Within HSE06, In substituting for Sb in SrRu4Sb12 (Im-3) (1 in 24) is found to have an energy of substitution of 0.99 eV.
Ni2Pt7Cu5W2 (I-42m) was studied in EAM (force field) (remark: doubtful: it relaxed to a cell whose proportions differ from the given one's by over 8%), where its isotropic shear modulus μ (Hill approximation) equals 45.16 GPa, its Hill-averaged Young's modulus equals 125.9 GPa, its highest Γ-point phonon frequency of the simulation cell equals 237.5 cm-1, its energy relative to the composition-weighted average of WPt6Ni and WCu6Ni in their P4/mmm forms equals -130.3 meV/atom, its νH equals 0.394 and its polycrystalline longitudinal elastic wave velocity vl equals 3.927 km s⁻¹.
Within HSE06, the (1 0 0) facet of Bi2Ca2Sr2S (I4/mmm) (film thickness 5.2 Å) is found to have a computed direct gap Eg,dir of 1.515 eV.
Within r2SCAN, niobium-site tantalum (Ta_{Nb}) in NbZr3C2N2 (R-3m) (substitution level 1/4) is found to have a lattice parameter a of 3.247 angstrom, a c lattice constant of 31.76 angstrom, an average nearest-neighbor distance at the 6-coordinate dopant site of 2.254 angstrom and a per-atom volume change ΔV/V0 of -0.116 %.
The (11-20) facet of Ag3Co4Ir (P3m1) (film thickness 6.7 Å) was studied in BLYP, where its average DOS within approximately ±0.2 eV of the Fermi level equals 0.914 states/eV per atom, its spin polarization near the Fermi level equals -49.45 % and its maximum spin magnetic moment on a single atom equals 1.945 μB.
The (0 0 1) facet of Al2AuCa (Cmcm) (film thickness 10.5 Å) was studied in TM (remark: doubtful: it includes the strain energy of another functional's geometry), where its surface energy σ equals 1.55 J/m^2.
Within r2SCAN, neutral aluminum on the niobium site (Al_{Nb}) in AlCr3Nb2 (R-3m) (vs. pure elements, 24 atoms/cell) is found to have an E_form of 0.83 eV.
Within rVV10, a neutral hydrogen interstitial (H_{i}) in InCaCl3 (Cmcm) (30-atom supercell) is found to have a net magnetic moment of the simulation cell (spin only) of 1 μB and a maximum spin magnetic moment on a single atom of 0.221 μB.
Within HSE06, a film with its surfaces parallel to the (001) planes of lutetium orthovanadate (≈8-Å-thick layer, indices in the ordered crystal's lattice basis) is found to have an ionisation energy of 8.44 eV.
Within r2SCAN, cadmium-site indium (In_{Cd}) (next to 3 S and 1 Te) in Zn4Cd2S3Te3 (P3m1) (substitution level 1/8) (remark: doubtful: the moment doesn't fit the electron count, so bands are partly filled on this k-mesh) is found to have a net magnetic moment of the simulation cell (spin only) of 0.778 μB and a maximum spin magnetic moment on a single atom of 0.142 μB.
Germanium-site indium (In_{Ge}) (site 2 of 2) in Ge2Bi2Te5 (R3m) (substitution level 1/8) was studied in HSE06 (remark: doubtful: it includes the strain energy of another functional's geometry), where its energy of substitution equals -0.32 eV.
The (0001) facet of ordered Sn0.5Ge0.5 (P63/mmc) (7.1 Å film with H-terminated surfaces) was studied in LDA, where its ionisation energy equals 4.48 eV.